## Ba4Pt3Au in P-3m1
r²SCAN results
volumetric mass density: 8.81 g/cc
energy above the convex hull of competing phases: 11 meV/atom
atomisation energy per atom: 4.42 eV per atom
DOS at E_F: 0.45 per eV per atom

## InOF in Fddd
HSE results
computed minimum direct band gap: 3.11 eV

## KBaPt in Cmcm
GGA-PBE results
atomic volume: 42 Å³ per atom

## CsTaNbSe4 in Pmm2
r²SCAN results
net spin moment: 0.0 μ_B/atom